Simulation summary

crystal & system & method & remark & result \\
\hline
gas-phase reaction InEt2(hmds) + NH3 → InEt2(NH2) + SiMe3(NHSiMe3) & hmds: bis(trimethylsilyl)amido & CCSD(T)//PBE0-D3(BJ) & not checked against measurements; the saddle lies below the separated products; the barrier from the reactants' complex may be much higher & activation enthalpy at 298 K (one step, from separated reactants) 2.9 kJ/mol \\
the gas-phase protolysis RuCl4 + CH3OH → Ru(CH3O)Cl3 + HCl & - & CCSD(T)//ωB97X-D3(BJ) & the same calculation in ωB97M-V missed its lab check on activation energies; the saddle lies below the separated products; a ground state's spin is unsure; its basis overbinds saddles with such heavy atoms, so the barrier is probably too low & activation enthalpy at 298 K (from separated reactants, singlet path) 9.3 kJ/mol \\
gas-phase reaction Sn(iPr)(NMe2)3 + H2O → Sn(NMe2)3(OH) + C3H8 & - & ωB97M(2)//PBE0-D3(BJ) & not checked against measurements; the barrier from the reactants' complex may be much higher & activation enthalpy at 298 K (one step, from separated reactants) 142.7 kJ/mol \\
gas-phase reaction AlH2(MeCp) → AlH + cyclo[C(CH3)CHCH2CHCH] & - & r2SCAN+rVV10//PBE0-D3(BJ) & the same calculation in ωB97M-V missed its lab check on main-group barriers; the saddle lies below the separated products; a bond opens before this saddle, over an unknown barrier & activation enthalpy at 298 K (one step) 195.6 kJ/mol \\
gas-phase reaction cyclo[CHCHCHCHCHCHCHCH] → cyclo[CCHCHCCHCHCHCH] + H2 & - & r2SCAN-D4//PBE0-D3(BJ) & the same calculation in ωB97M-V missed its lab check on main-group barriers & activation enthalpy at 298 K (one step) 434.4 kJ/mol \\
gas-phase oxidative addition Rh(C2H4)Cp + H2O → RhH(C2H4)Cp(OH) & - & CCSD(T)//ωB97X-D3(BJ) & the same calculation in ωB97M-V missed its lab check on activation energies; its basis overbinds saddles with such heavy atoms, so the barrier is probably too low & activation enthalpy at 298 K (from separated reactants, singlet path) 24.6 kJ/mol \\
gas-phase reaction Ti(iPr)4 → TiH(iPr)3 + propene & - & ωB97M-V//PBE0-D3(BJ) & not checked against measurements & activation enthalpy at 298 K (one step) 114.1 kJ/mol; Gibbs energy of activation at 298 K and 1 bar (one step) 118 kJ/mol; Gibbs energy of activation at 500 K and 1 bar (one step) 120 kJ/mol; Gibbs energy of activation at 700 K and 1 bar (one step) 120 kJ/mol \\
gas-phase reaction HfCpCl3 + SiF(OH)(OSiH3)2 → Hf(OSiF(OSiH3)2)Cl3 + CpH & second reactant: a molecular model of a silanol beside a fluoride; surface modeled: silica & PW6B95-D3(BJ)//ωB97X-D3(BJ) & not checked against measurements; another of the model's groups binds in the highest saddle, which may lie too low & activation enthalpy at 298 K (from separated reactants, singlet path) 48.8 kJ/mol \\